Simulation summary

Pr3Al4Si6 (space group P-3m1) by r²SCAN → mean on site force constant (Pr) 109 N/m, mean on site force constant (Al) 116 N/m, mean on site force constant (Si) 139 N/m